First-principles data

| compound | space group | case | method | result |
|---|---|---|---|---|
| Cu2GaAlS4 | I-4 | element: S, hole: whole | r2SCAN, with a whole hole | position of the first maximum in the first derivative of the full-core-hole S K-edge XAS spectrum 2471.9 eV; full-core-hole first-peak position in S 1s XAS 2475.3 eV; σ_abs at the first S K-edge XAS peak (FCH) 0.150 Mb; S K-edge XAS energy at maximum intensity, E_max (FCH) 2475.3 eV |
| Ta2Ge | Pnma | - | r2SCAN+rVV10 | photon-energy span of the hyperbolic band 0.00 eV; CIELAB chroma 4; CIELAB lightness 78; a* (CIE 1976 L*a*b*) -1; CIELAB b* 4; lowest plasma energy ħω_p over all polarisations 2.72 eV |
| Ti4BN2 | Cmcm | - | r2SCAN | crystallographic density Dx 4.97 g/cm^3; E_compound − E_competing phases 52 meV atom⁻¹; cohesive energy of the solid 6.34 eV atom⁻¹; electronic DOS g(EF) 0.41 per eV per atom |
| Cd5Al2Te8 | I-4m2 | - | HSE06 | calculated minimum vertical gap between the valence and conduction bands 1.89 eV; crystallographic density Dx 5.32 g/cm^3; E_compound − E_competing phases 19 meV atom⁻¹ |
| Ga2SiTe | I-42d | - | r2SCAN | crystallographic density Dx 4.75 g/cm^3; E_compound − E_competing phases 25 meV atom⁻¹; cohesive energy of the solid 3.35 eV atom⁻¹ |
| Ca3MnO4 | C2/m | - | r2SCAN | net magnetization 0.00 μB/atom |
| Ag2BeSnSe4 | I-42m | - | HSE06 | calculated minimum vertical gap between the valence and conduction bands 0.73 eV |
| TiTe5 | Cmcm | - | vdW-DF-cx | atomic volume 30.7 A^3/atom |
| Rb3CuSe2 | R-3c | - | Kwant, on bands from HSE06 with spin-orbit coupling | zero-bias specific tunnel resistance 4.55 log₁₀ of Ω cm²; tunnelling current at a reverse bias of 0.3 V -2.6 log₁₀ of A/cm² |
| Hf(SeO4)2 | Pnma | - | HSE06 | calculated bandgap energy 5.22 eV |
| cubic LaCuO3 | - | - | r2SCAN+U with the gap of HSE06, with independent particles | extinction coefficient k of the film at 365 nm 2.34; optical constant n of the film at a wavelength of 365 nm 1.75 |
| Bi2Sc4O9 | P1 | - | r2SCANh | high-frequency dielectric constant 4.30; lowest zone-centre optical mode frequency 69 cm^-1; highest phonon frequency at Γ with the non-analytical term correction 733 cm^-1 |